Calculations on Zr<sub>2</sub>SnPtSe<sub>8</sub> [P3m1] (biaxial ε<sub>∥</sub> = +2%, (0001) plane) with DFT (LDA) (remark: doubtful: the gap is so narrow that the bands may be crossed or inverted) yield a calculated E<sub>g</sub> (direct) of 0.713 eV.

With r²SCAN50, we obtain for Pb<sub>6</sub>STe<sub>5</sub> [C2/m] a calculated E<sub>g</sub> (direct) of 2.684 eV.